Calculations on Ta₂O₅ [#12] (-1.5% (001) biaxial strain) with optB88-vdW (remark: doubtful) yield a hole eff. mass (directional harmonic avg.) of 1.296 m_0.
With r²SCAN, we obtain for AlScIn₂N₄ [#82] (remark: doubtful) a hole eff. mass (directional harmonic avg.) of 3.714 m_0.
Calculations on BaSrTi2O6 [P4/mmm] with PBEsol (remark: doubtful) yield a hole eff. mass (directional harmonic avg.) of 1.143 m_0.
Calculations on Ti₃SiO₈ [#12] (+0.8% (001) biaxial strain) with PBE yield a hole eff. mass (directional harmonic avg.) of 2.210 m_0, a strain energy per atom of 1.286 meV/atom and a direction-averaged in-plane stress σ_ip (positive for tension) of 2.822 GPa.
Calculations on an atomically thin sheet of InAgI₂ (uniaxial ε = -1.6% along the shortest lattice translation) with LAK (remark: doubtful) yield a hole eff. mass (directional harmonic avg.) of 0.855 m_0.
With revTPSS, we obtain for SnGe₃SSe₃ [#6] a hole eff. mass (directional harmonic avg.) of 0.321 m_0.
With PBE, we obtain for AlGaInP₃ [#44] a hole eff. mass (directional harmonic avg.) of 0.228 m_0, a polycrystalline shear modulus in the Voigt-Reuss-Hill approximation of 41.66 GPa, a Young's modulus E in the Hill approximation of 104.8 GPa, a Poisson's ratio (Voigt–Reuss–Hill average) of 0.258 and an empirically predicted hardness H_V of 6.291 GPa.
With LDA, we obtain for Zn₃Mg₄O₇ [#166] (uniaxially strained by +1.5% along [0001]) a hole eff. mass (directional harmonic avg.) of 1.170 m_0.